1. Cs3Mg2MnF9 (space group P63/mmc, no. 194): PBE+U volume 17 Å³ per atom